Computed values

1. amorphous In-Ga-Zn oxide (In:Ga:Zn = 4:2:3), O atom (bonded to 2 In and 1 Ga; 3.75 Å from the defect) at interstitial H (charge -1; as a hydroxyl; nearest metals Zn at 2.3 Å, Ga at 2.5 Å, Zn at 2.6 Å, In at 2.8 Å and Zn at 2.9 Å): DFT-r2SCAN (remark: such values missed their lab check; a learned potential made the glass; it may ionize in a larger cell; metals trap two of the electrons, and in HSE06 such forms are almost never as stable as charge +1; includes a lasting rearrangement of the glass; the sign means little, as η is near 1) ¹⁷O NMR quadrupolar coupling parameter C_Q -4.41 MHz, quadrupolar asymmetry parameter η_Q 0.97
2. 4H-SiC, pair made of a native carbon interstitial and a native carbon interstitial (C_{i}–C_{i}), 4H polytype, charge +2, Cs symmetry, local vibrational mode: the highest of 4, shared by the defect's C and C: DFT-r2SCAN Δω_harm (¹²C→¹³C at both defect C atoms) -64.4 cm⁻¹, ¹²C→¹³C isotope shift of the harmonic frequency for one C atom 1.36 Å from the defect's C -6.3 cm⁻¹
3. gas-phase reaction BiCl2I → BiCl2 + I: a collision-limit estimate on ωB97M(2)//PBE0-D3(BJ) (remark: not checked against measurements) log₁₀ of the upper-bound high-pressure-limit rate coefficient in s⁻¹ at 200 °C -4.9, log₁₀ of the upper-bound high-pressure-limit rate coefficient in s⁻¹ at 300 °C -1.2, log₁₀ of the upper-bound high-pressure-limit rate coefficient in s⁻¹ at 400 °C 1.4
4. hydroxylated monoclinic HfO2(-111) with terminal and bridging OH densities of 2.3 and 2.3 nm⁻² respectively, band of the O-H stretch of OH bonded to Hf (one mode per cell) at the reacting site before the step O-H* + SiMe3Cl → O-SiMe3* + HCl, in-plane cell area of 1.3 nm²: rev-vdW-DF2 (remark: not checked against measurements) infrared band strength per cell for out-of-plane polarisation 12 km/mol
5. Cu (space group Fm-3m), freestanding 1.15-nm-diameter nanowire oriented along the [110] direction, 23 atoms/cell: DFT-r2SCAN (remark: not checked against measurements) E − E_bulk per atom at 0 K 0.437 eV/atom, surface excess energy based on nominal area at 0 K 1.76 J m⁻²
6. bare Si(100), with buckled dimers (p(2×2)) versus methylated amorphous SiO2 (a model of SiOCH), with 2.8 Si-CH3 and 1.4 OH per nm², initial uptake of PCl3 with no inhibitor, precursor at 10 Pa: transition-state theory on r²SCAN+rVV10 (no better than guessing on published processes) (remark: this method missed its lab check on sticking probabilities; first steps on ideal surfaces, not a film's selectivity; one patch of a glass that a learned potential made; the slab may have a lower form; this approach missed its lab check on selectivity; uptake on bare Si may be too high) log₁₀ of the uptake rate on bare Si relative to that on SiOCH (T = 400 °C) 11.9, log₁₀ of the uptake rate on bare Si relative to that on SiOCH (T = 500 °C) 10.9, log₁₀ of the uptake rate on bare Si relative to that on SiOCH (T = 600 °C) 10.1
7. the reaction SiH2* → SiH* + H* on Si-terminated hexagonal MoSi2(10-11): RPBE//rev-vdW-DF2 (remark: not checked against measurements) reaction energy with each species adsorbed separately -0.53 eV
8. GaN (wurtzite), La content 8.33% of cation sites, biaxially strained (-3%) (0001) film, single Ga44La4N48 SQS, coherent polarization reversal through the layered hexagonal phase: r²SCAN+rVV10 volume per cation at the transition state 25.80 Å3, lattice parameter ratio c/a of the transition-state structure 1.905, theoretical band gap (at the transition state) 1.41 eV
9. α-cristobalite SiO2(101) with 4.9 single silanols per nm², band of the antisymmetric deformation of CH3 bonded to O (2 modes per cell) at the reacting site after the step O-H* + Si(nPr)(OMe)3 → O-Si(nPr)(OMe)2* + MeOH, 1.6 nm² cell: DFT-PBEsol (remark: not checked against measurements; the product may have lower forms; rough, from few k-points) in-plane infrared intensity I_x + I_y per cell 20 km/mol
10. normal spinel MgAl2O4, cobalt on the magnesium site (CoMg): DD-RSH-CAM Co–O nearest-neighbour bond length for charge -1 1.98 Å, displacement of Co from the lattice site in charge state -1 0.10 Å
11. Cl + Co system (two neutral atoms in free space), lowest-lying state found, central collision (b = 0), energy in the centre-of-mass frame: scalar-relativistic MP2 (remark: not checked against measurements) minimum interatomic separation R_min in a collision at 1000 eV 0.4785 Å, minimum interatomic separation R_min in a collision at 3000 eV 0.3215 Å
12. Cl + Nb system (two neutral atoms in free space), unrestricted formalism, lowest electronic state obtained: scalar-relativistic r²SCAN net number of unpaired spins at a separation of 0.6 Å 2, net number of unpaired spins at a separation of 0.7 Å 2, net number of unpaired spins at a separation of 0.8 Å 2, net number of unpaired spins at a separation of 0.9 Å 2, net number of unpaired spins at a separation of 1 Å 0.00, net number of unpaired spins at a separation of 1.1 Å 2